Crystal	Space group	Case	Functional	Result
Sm4MgRu	F-43m, no. 216	-	r2SCAN meta-GGA	formation energy of the most stable exchange antisite pair 1.04 eV
Ni9Zn11	P4/m, no. 83	-	r2SCAN meta-GGA	D_calc 8.80 g/cm^3; cohesive energy 3.13 eV per atom; DOS at the Fermi level 0.302 per eV per atom
Zn12As7Te2	P1	(10-2) surface	r2SCAN meta-GGA	surface energy γ 0.40 J/m2
Sc3TaFe8	P-4m2	-	r2SCAN meta-GGA	maximum on-site magnetic moment 2.47 Bohr magnetons; magnetization 0.96 T; absolute value of the spin polarization at E_F 1 %